TiAl3 (space group I4/mmm) was studied in PBEsol+DMFT, where its largest lasting moment of a d shell in the paramagnet equals 0.127 μB and its largest instantaneous moment of a d shell equals 1.668 μB.